Calculated properties

1. trigonal VHf2Ba3O9 (P-3m1): LDA (remark: doubtful) mean density of states in a window of roughly ±0.4 eV centred on E_F 0.225 states/eV per atom
2. tetragonal SnAuNi2 (I4/mmm): GGA-PBEsol mean atomic volume 14.2 Å³/atom